When CsHgF<sub>4</sub> (space group C2/c, monoclinic) is calculated with HSE, the max. abs. magnetic moment per Hg atom (within atomic spheres) is 0.35 Bohr magnetons and the max. abs. magnetic moment per F atom (within atomic spheres) is 0.17 Bohr magnetons.

When C<sub>30</sub>H<sub>26</sub>Cu<sub>3</sub>N<sub>4</sub>O<sub>10</sub> (space group P-1, triclinic) is calculated with HSE, the max. abs. magnetic moment per Cu atom (within atomic spheres) is 0.74 Bohr magnetons.